First-principles data

Si3H8 adsorbed on Co/Si-terminated CoSi(100) precovered with 2.6 acac per nm² (1.56 nm² cell, acac: acetylacetonate) was studied in RPBE//rev-vdW-DF2 (remark: the same calculation in rev-vdW-DF2 missed its lab check on clean surfaces; an adsorbate has partly split; it may split as it lands), where its chemisorption or physisorption energy (negative if bound) equals -0.30 eV.
Within RPBE//rev-vdW-DF2, Mo(N(CH3)2)4 adsorbed on Mo(110) precovered with 5.7 CH3 per nm² (1.75 nm² cell) (remark: the same calculation in rev-vdW-DF2 missed its lab check on clean surfaces) is found to have a chemisorption or physisorption energy (negative if bound) of 3.51 eV.